Calculations on C2 Cr1 N2 W3 in Fmm2 ((001) biaxial strain, ε = +1.2%) with DFT (r2SCAN) yield a mean atomic volume of 10.0 A^3/atom.
With hybrid DFT (HSE06), we obtain for a sheet of Bi2Te3 a computed band gap E_g of 1.41 eV.
Calculations on NbMoSe3S in P3m1 (+3% biaxial strain in the (0001) plane) with PBE+D3(BJ) yield a lattice strain perpendicular to the (0001) planes of -1.204 %.
Calculations on O4 Si1 Sn1 in Cmmm (in the GeSiO4 lattice) with DFT-PBEsol (remark: without LO-TO splitting) yield an ω_max(Γ) of 1019 cm-1.
With DFT (r2SCAN), we obtain for Ga1 O4 P1 in Pnma (in the InPO4 lattice) a nearest-neighbor distance averaged over all atoms of 1.601 Å and an average distance from the Ga site to its 6 nearest neighbors of 2.125 Å.
With PBE+U, we obtain for Rb2K4Fe2O5 in C2/m a lattice constant a of 6.953 Å, a cell length b of 11.73 Å, a c-axis length of 6.888 Å and a β (conventional cell) of 90.70 deg.
With mBJ, we obtain for Ga1 In1 N7 Sc5 in Cm an effective mass of electrons of 0.54 m_e.
With PET-OMAD-S (machine-learned potential), we obtain for VMoN2 in P-6m2 (-0.5% biaxial strain in the (0001) plane) a strain energy per atom of 0.897 meV per atom and a mean in-plane stress σ_∥ (positive = tensile) of -3.205 GPa.